β-Si3N4 [P63/m], La on Si's site; DFT-HSE06 (remark: this charge state isn't settled); shortest La–N separation, defect charge -2: 2.32 Å; La dopant offset from the lattice site at q = -2: 2.22 Å
c-boron nitride, La at the B position; DFT-HSE06; shortest La–N separation, defect charge +2: 1.88 Å; La dopant offset from the lattice site at q = +2: 0.34 Å; shortest La–N separation, defect charge +1: 1.96 Å; La dopant offset from the lattice site at q = +1: 0.20 Å; shortest La–N separation, defect charge 0: 2.03 Å; La dopant offset from the lattice site at q = 0: 0.02 Å
YAl3N4 [Cm], La on Y's site, an ordered alloy; DFT-HSE06; shortest La–N separation, defect charge +1: 2.19 Å; La dopant offset from the lattice site at q = +1: 0.19 Å; shortest La–N separation, defect charge 0: 2.22 Å; La dopant offset from the lattice site at q = 0: 0.04 Å
ScAl7N8 [Cm, #8], La at the Al position, atomically ordered alloy, substitution at the 2a Wyckoff site, 4 neighbouring N atoms, average site–N distance 1.91 Å; DFT-HSE06; shortest La–N separation, defect charge +1: 2.27 Å; La dopant offset from the lattice site at q = +1: 0.18 Å; shortest La–N separation, defect charge 0: 2.29 Å; La dopant offset from the lattice site at q = 0: 0.03 Å; shortest La–N separation, defect charge -1: 2.29 Å; La dopant offset from the lattice site at q = -1: 0.15 Å